Computed values

| Crystal | Symmetry | Case | Theory | Remark | Work function φ [eV] |
|---|---|---|---|---|---|
| (0001) AlTaSi surface | P3_212 | 13.5-Å-thick slab | r2SCAN | - | 3.9 |
| La2AgSn2 | - | (100) film, about 8 Å thick (on the ordered crystal's own axes), with Y for the outermost La | LDA | - | 3.5 |
| PdGeS3 | - | Au substituting for Pd in a sheet, 1 in 4 | r2SCAN | doubtful | 5.1 |
| (001) InPd2Sb surface | P2_1/c | 6.1-Å-thick slab | PBEsol | - | 4.3 |
| (110) Al5ZnCo4 surface | P4/mmm | 4.0-Å-thick slab | vdW-DF | - | 4.5 |
| (10-10) Ga2ZnAg4Ca surface | R-3m | 5.1-Å-thick slab | r2SCAN | - | 3.8 |
| (11-20) VGe2 surface | P6_222 | 6.3-Å-thick slab | HSE06 | - | 4.1 |
| (11-20) ZrHfC surface | P3m1 | 4.9-Å-thick slab | v2-sregTM | - | 3.3 |
| (0001) Cu3Au2 surface | R-3m | 7.1-Å-thick slab | PBEsol+SOC | doubtful | 4.8 |
| Rh6NiAl5 | Cmmm | (010) surface, 18.8 Å film | PBEsol | - | 5.0 |
| (010) Ag6Au2Sb surface | Immm | 17.4-Å-thick slab | WC | - | 4.0 |
| (001) CuAu2 surface | I4/mmm | 17.2-Å-thick slab | HSEsol+SOC | doubtful: the k-mesh, or the interpolation on it, may be too coarse | 5.1 |